{"formula": "Ca2HgGa2O6", "sg": "R-3m", "xc": "PBE+D3", "remark": "doubtful: it includes the strain energy of another functional's geometry", "formation energy from the elements [eV/atom]": -1.64}
{"formula": "MgZnO2", "sg": "P3m1", "xc": "PBE", "formation energy from the elements [eV/atom]": -2.02}